Computed values

r²SCAN on r²SCAN+rVV10 geometries run on amorphous HfO2 with 6.7 OH groups/nm², intact adsorbed NH, 0.84 nm⁻² coverage (remark: one small patch, and a learned potential made the glass; a bond of the surface opens) finished: adsorption-induced vacuum level shift ΔE_vac (relative to the surface without adsorbate) = -0.07 eV